First-principles data

AgBiSnS$_{4}$ (space group Imma) / evGW@r2SCAN / calculated largest energy gap near the Fermi level: 0.792 eV / calculated energy separation between the highest filled and lowest empty states: 0.792 eV